{"compound": "Zr6NiTe2", "space_group": "#189", "method": "r2SCAN meta-GGA", "mass density [g/cm^3]": 7.47, "E_hull (compound itself excluded from the hull) [meV/atom]": -52, "cohesive energy per atom [eV/atom]": 5.47, "D(E_F) [per eV per atom]": 0.50}
{"compound": "Sc2RuZn3", "space_group": "#166", "method": "r2SCAN meta-GGA", "total magnetic moment per atom [μ_B/atom]": 0.00}
{"compound": "FeCo3Ga4", "space_group": "P4/mmm", "system": "(111) surface", "method": "r2SCAN meta-GGA", "surface energy [J m⁻²]": 1.72}
{"compound": "AgMg3Al4(HPO4)4(PO4)4·8H2O", "space_group": "#1", "method": "r2SCAN meta-GGA", "E_f [eV/atom]": -2.03}